Computed values

A fluorine interstitial defect (F_{i}) in monoclinic zirconium dioxide (space group P21/c) (q = -1, point group C1) was studied in RPBE at r2SCAN's lattice, where its minimum F-Zr bond distance at the defect in the 72-site cell with one k-point equals 2.185 Å.